DFT results

With r2SCAN meta-GGA, we obtain for a (001) slab of tetragonal Ba$_{3}$In$_{2}$O$_{5}$Cl$_{2}$ (I4/mmm, tetragonal) (against: water) an ionisation energy by the slab's functional of 5.65 eV and an electron affinity by the slab's functional of 3.46 eV.